| compound | space group | system | functional | remark | result |
|---|---|---|---|---|---|
| 1T-HfS₂ monolayer, free-standing, with one top-side S point vacancy and one Cr atom | - | as adsorbed, incident from above, supercell with 47 atoms in the sheet | HSE06+rVV10 on r2SCAN+rVV10 geometries | - | top filled electronic level, measured from the vacuum level on the side where the atom sits -4.92 eV; bottom empty electronic level, measured from the vacuum level on the side where the atom sits -4.64 eV |
| the gas-phase dissociative ionization e⁻ + NbS2 → NbS⁺ + S + 2 e⁻ | - | - | B2GP-PLYP-D3(BJ)//ωB97X-D3(BJ) | not checked against measurements; spin-contaminated | thermodynamic threshold energy at 0 K 12.43 eV |
| gas-phase dissociative ionization e⁻ + Ru(CO)2(PMe3) → Ru(CO)2 + PMe3⁺ + 2 e⁻ | - | - | PBE0-D3(BJ)//ωB97X-D3(BJ) | not checked against measurements | thermodynamic threshold energy at 0 K 9.55 eV |
| a-In–Ga–Zn–O with cation ratio In:Ga:Zn = 2:3:1 | - | O atom (neighbours Ga at 1.88 Å (which has 4 O), Zn at 1.95 Å (4 O), Zn at 2.07 Å (4 O), Zn at 2.26 Å (5 O); H at 2.26 Å; 2.26 Å from the defect) at interstitial H (charge 0; as H on metal; nearest metals Zn at 1.8 Å, Ga at 2.6 Å, Ga at 2.7 Å, Ga at 2.9 Å and Zn at 3.1 Å) | HSE06 on r2SCAN geometries | a learned potential made the glass; this form is never the stable one in HSE06 | oxygen-17 isotropic hyperfine coupling (HFC) -52.0 MHz; principal ¹⁷O HFCC (smallest in magnitude) -29.0 MHz; ¹⁷O hyperfine coupling Ayy (intermediate-magnitude principal value) -29.0 MHz; principal ¹⁷O hyperfine coupling constant of largest magnitude -98.0 MHz |
| unpassivated silicon (100) in the p(2×2) tilted-dimer structure | - | C atom (bonded to 3 H and N; one of 10 alike) of intact adsorbed Ta(NMe2)5, 0.85 nm⁻² coverage | PBEsol ΔSCF on r2SCAN+rVV10 geometries | not checked against measurements; partly dissociated, with a bond stretched by over 18%; at best metastable, as a reacted form is lower | core-level C 1s binding-energy shift (relative to C bonded to 3 H and N in gaseous Ta(NMe2)5) 1.08 eV |
| gas-phase dissociative ionization e⁻ + Ti(MeCp)Cl3 → Ti(MeCp)Cl2⁺ + Cl + 2 e⁻ | - | - | PBE0-D3(BJ)//ωB97X-D3(BJ) | not checked against measurements | thermodynamic threshold energy at 0 K 11.15 eV |
| In₂O₃(111) (bixbyite, Ia-3, fluorinated surface, 3.4 F/nm²) | - | reaction In* + 3 F* + SiCl4(g) → In vacancy + InF2Cl(g) + SiFCl3(g) at a top In atom (originally bonded to 3 O and 3 F), lateral cell area of 1.78 nm² | r2SCAN+rVV10 | this method missed its lab check on which materials etch | overall reaction energy, normalised to the number of atoms removed 5.46 eV |
| wurtzite Al0.75Sc0.25N with Y on 8.33% of the cation sites | - | (0001) film at 0% biaxial strain, one quasi-random Al32Sc12Y4N48 cell | PBEsol | the same calculation in HSE06 missed its lab check | calculated band gap Eg (counting any defect levels) 3.2 eV |
| 4H-carborundum | - | (P_Si–F_C) defect complex, 4H polytype, charge +1, spin 1/2, on the hexagonal site of Si and the quasi-cubic site of C, about C1 symmetry, nucleus: P with 3 C at 1.84 to 1.87 Å, part of the defect, 3.23 Å from the atom with the most spin | r2SCAN on HSE06 geometries | - | Voronoi spin population of the atom 0.085 electrons |
| a-In–Ga–Zn–O with cation ratio In:Ga:Zn = 2:1:1 | - | In atom (bonded to 5 O; 2.95 Å from the defect) at interstitial H (charge -1; as a hydroxyl; nearest metals Zn at 2.1 Å, Zn at 2.3 Å, Ga at 2.3 Å, In at 2.7 Å and In at 3.0 Å) | LAK on r2SCAN geometries | such values missed their lab check, which had only other elements; a learned potential made the glass; it may ionize in a larger cell; metals trap two of the electrons, and in HSE06 such forms are almost never as stable as charge +1 | ¹¹⁵In NMR quadrupolar coupling parameter C_Q 189 MHz |
| gaseous In(SiMe3)Cl2⁺ | - | doublet, cation of: dichloro(trimethylsilyl)indium | ωB97X-D3(BJ) | - | indium–silicon distance 2.791 Å; distance between the central In atom and a coordinating Cl atom 2.262 Å; Cl–In–Cl angle 139 deg; Cl-In-Si bond angle (min.) 107 deg; ∠(Cl–In–Si)_max 114 deg |
| the reaction cyclo[C(CHC)CCCHCH]* → cyclo[CCCCHCH]* + CHC* on Ru(10-15) | - | - | harmonic transition-state theory on rev-vdW-DF2 | this method missed its lab check on barriers | log10 of the forward rate constant in s⁻¹ at 200 °C 1.8; log10 of the forward rate constant in s⁻¹ at 300 °C 3.8; log10 of the forward rate constant in s⁻¹ at 400 °C 5.2; log10 of the site-normalized backward rate constant in s⁻¹ at unit coverages, 300 °C 3.4 |
| H₂SO₄-assisted hydrolysis of the Si–N bond in the silicon nitride cluster model Si(OH)₃-NH₂ in aqueous solution | - | 1 M pre-complexed etchant, +3 explicit H2O, associative route | PBE0-D3(BJ)/SMD//B3LYP-D4 | this method missed its lab check | G_rel of the product complex (25 °C, reference: infinitely separated reactants) -82.6 kJ mol⁻¹ |
| gas-phase dissociation Mo(PhEt)2 → Mo(PhEt) + PhEt | - | PhEt: ethylbenzene | r2SCAN-D4//ωB97X-D3(BJ) | not checked against measurements | bond dissociation energy (BDE) at 0 K 3.68 eV |
| calcium nickel arsenide CaNi₂As₂ | I4/mmm, No. 139 | r2SCAN-optimized geometry | PBEsol | - | G/A (ballistic) across (001) 0.726 ×10¹⁵ S/m²; G/A (ballistic) across (100) 0.545 ×10¹⁵ S/m²; G/A (ballistic) across (110) 0.545 ×10¹⁵ S/m²; G/A (ballistic) across (101) 0.582 ×10¹⁵ S/m²; G/A (ballistic) across (111) 0.566 ×10¹⁵ S/m² |
| slab model of the monoclinic ZrO₂ (110) surface (P21/c, free-standing, 8 cation layers) | - | with 3 adsorbed NH₃ per face in a 39 Å² surface unit cell | r2SCAN+rVV10 | not checked against measurements; some molecules are loosely bound and turn easily; sensitive to the arrangement of H; the k-mesh can miss a band edge | average ionization potential of the two surfaces 5.42 eV; electron affinity averaged over both surfaces 1.33 eV; calculated band gap Eg (counting any surface states) 4.1 eV |
| P21/c monoclinic phase of Hf₀.₇₅Zr₀.₂₅O₂ with Ga dopants at 6.25% of cation sites and charge-neutralizing O vacancies at 1.56% of sites | - | zero pressure, one Hf₂₃Zr₇Ga₂O₆₃ SQS | PBEsol | not checked against measurements | min(apc, bpc, cpc) 5.105 Å; bpc (apc ≤ bpc ≤ cpc) 5.154 Å; maximum pseudocubic lattice parameter 5.283 Å |
| gas-phase electron-impact dissociative ionization e + SiFBrI → SiBrI⁺ + F + 2e | - | - | CCSD(T)//ωB97X-D3(BJ) | not checked against measurements | thermodynamic threshold energy at 0 K 13.61 eV |
| aqueous half-reaction [VOCl(OH)(H2O)3]⁺ + e⁻ ⇌ [VOCl(OH)(H2O)2] + H2O | - | - | ωB97M-V/C-PCM//B3LYP-D4 with no outer waters and a literature proton hydration energy | the same calculation in ωB97M-V/SMD missed its lab check | E⁰ vs. standard hydrogen electrode 1.78 V |
| Hf-substituted R3m InGaZnO₄ (In-site fraction 6.25%, dopant density 7.7×10²⁰ cm⁻³) | - | crystal with Ga and Zn in separate layers, periodic array of neutral dopants, at the undoped r2SCAN lattice, site symmetry 3m, no spin-orbit coupling | LAK on r2SCAN geometries | the same calculation in HSE06 missed its lab check; another form is close in energy, and other methods may prefer it | height of the Fermi level above the valence band top 2.952 eV; optical band gap widening 0.982 eV; electron optical effective mass 0.401 mₑ; unscreened Drude plasma energy 1.62 eV |
| substitutional nitrogen impurity (N_O) in amorphous In-Ga-Zn-O of composition In:Ga:Zn = 5:1:3 | - | charge +1, as N bonded to an O, with O bonded to Zn at 1.88 Å, In at 2.26 Å, Zn at 2.34 Å, and N bonded to Zn at 1.89 Å, Zn at 1.92 Å, In at 2.25 Å | r2SCAN | a learned potential made the glass | O-N bond length 1.528 Å; highest local vibrational mode frequency of the defect (harmonic, frozen host) 792 1/cm; net charge on that O (Bader partitioning) -0.89 e; net charge on that N (Bader partitioning) -0.87 e |
| electron-impact dissociative attachment of GeClBr gas forming GeCl and Br⁻ | - | - | B2GP-PLYP-D3(BJ)//ωB97X-D3(BJ) | not checked against measurements | thermodynamic threshold energy at 0 K 0.23 eV |
| Si–N bond scission in Si(NH₂)₃-NHSi(CH₃)₃, a molecular model of SiCN, via acidic hydrolysis with H₃O⁺ in water | - | associative pathway, 3 additional explicit waters, etchant concentration 1 mol/L | ωB97M-V/SMD//B3LYP-D4 | this method missed its lab check; the vibrations don't confirm a saddle | relative free energy of TS6 (Si-N scission, 25 °C, isolated reactants = 0) -37.1 kJ mol⁻¹ |
| the gas-phase ion-pair formation e⁻ + NbMe → Nb⁺ + CH3⁻ + e⁻ | - | - | PBE0-D3(BJ)//ωB97X-D3(BJ) | not checked against measurements; an atom's spin-orbit lowering may be too small | thermodynamic threshold energy at 0 K 9.42 eV |